Computed values

Within r²SCAN, the (011) surface of Cr9C7N2 [#38] (no spin) is found to have a surface energy per unit area of 3.81 J/m2.